| Crystal | Symmetry | Method | D(EF) [per eV per atom] |
|---|---|---|---|
| PbBi2O6 | No. 136 | r²SCAN | 0.30 |